AlCo2Cu4 (space group P1) by r²SCAN → magnetic moment 0.45 μB/atom
EuCoRh4P2 (space group Immm) by HSE06 → magnetic moment 0.93 μB/atom
LaCeCu2Ge2 (space group P-6m2) by LDA → magnetic moment 0.11 μB/atom
Sr2CaCoS6 (space group P2_1/c), spins alternating (001) planes by r²SCAN → magnetic moment 0.00 μB/atom
Co2In (space group P6_3/mmc) by PBEsol → magnetic moment 0.70 μB/atom
H4CuO2Cl2 (space group Pmna), at 7.5 GPa by LDA+U → magnetic moment 0.11 μB/atom
cubic SrVO3 (space group Pm-3m), +2.25% shear strain between [110] and [001] by r²SCAN → magnetic moment 0.20 μB/atom
WCo4Al (space group F-43m) by PBEsol (remark: doubtful) → magnetic moment 0.24 μB/atom
TaMnPtRh (space group I-4m2) by LDA → magnetic moment 0.00 μB/atom
Ba2MnNbO6 (space group Fm-3m), spins ferromagnetic by HSE06 → magnetic moment 0.40 μB/atom
Na2OsCl6 (space group R-3), -1.5% biaxial strain in the (0001) plane, other dimensions held by PBEsol+SOC → magnetic moment 0.17 μB/atom
Mn6ZnSn (space group Pm), at 8 GPa by HSE06 (remark: doubtful: the cells may be in different spin or electronic states, so their differences needn't come from the stated change) → magnetic moment 0.00 μB/atom
CuCr5Se8 (space group F-43m), +1.2% biaxial strain in the (001) plane by HSE06 → magnetic moment 1.07 μB/atom
FeIr2Co (space group Pmmn), +2% biaxial strain in the (001) plane by LDA → magnetic moment 0.58 μB/atom
Mn3Pd7 (space group C2/m), spins alternating (010) planes by LDA → magnetic moment 0.00 μB/atom
Ru2Pt4CoCu (space group C222) by TM → magnetic moment 0.31 μB/atom